## intermetallic IrCu3Al8 (C222), zinc incorporated on the aluminum sublattice (ZnAl) (next to 11 Al, 2 Cu and 2 Ir), x_Zn = 3.12%
PBE results
remark: doubtful: differences from other cells or methods may come from unequal k-meshes, smearings or other settings
length of lattice vector b: 8.611 Å
cell parameter along the c axis: 8.609 Å